formula	space group	case	method	result	lab value
Zr4Ru2NiGa	No. 166	-	SevenNet-0 (machine-learned potential)	G_VRH 23.29 GPa; isotropic Young's modulus in the Voigt–Reuss–Hill (VRH) scheme 66.11 GPa; single-crystal elastic constant C11 185.1 GPa; single-crystal elastic constant C12 135.9 GPa; single-crystal elastic constant C13 116.2 GPa; single-crystal elastic constant C33 146.6 GPa	-
Ag7Cu	P4/mmm	-1% biaxial strain in the (110) plane	r2SCAN	out-of-plane strain ε⊥ for the (110) orientation 1.296 %	-
Zr4Au4AlGa3	No. 215	+2% uniaxial strain along [001]	HSE06	calculated direct band gap 0.876 eV; median energy of optical excitations 3.091 eV; ΔE vs. the undeformed cell 2.879 meV/atom; σ_uniaxial (tensile > 0) 2.249 GPa	-
Pb2ScO3F	No. 129	-	WC	conduction-band effective mass 0.43 m₀	-
copper(I) oxide	No. 74	-	PBEsol	power reflection coefficient at 589 nm 35.81 %; refractive index n (λ = 589 nm) 3.535; imaginary refractive index (589 nm) 1.210; refractive index n (λ = 193 nm) 1.449; imaginary refractive index (193 nm) 1.118	Cu2O (Pn-3m): refractive index 2.94 (at 632.8 nm)
LaCoSn6	P4/mmm	-	r2SCAN+rVV10	average volume per atom 25.9 A^3/atom	-
NpSn3	No. 123	-	r2SCAN	average DOS within approximately ±0.4 eV of the Fermi level 0.703 states/eV per atom; highest spin magnetic moment among all atomic sites 3.847 μ_B	NpSn3 (AuCu3 type, Pm-3m): ordered moment 0.3 μB (for Np, Mössbauer resonance)
Cd4In2AsPN8	No. 6	-	r2SCAN	hole conductivity effective mass (directional harmonic mean) 1.149 m₀	-